First-principles data

## NbRh (space group Pmma), Co_Rh center (site 2 of 2), 1 in 12
r2SCAN+rVV10 results
electronic density of states near the Fermi level (within about 0.4 eV): 0.870 states/eV per atom

## Co2Cu2Al (space group I4/mmm), (001) surface, 21.3 Å film
EAM (force field) results
specific surface energy: 1.57 J m-2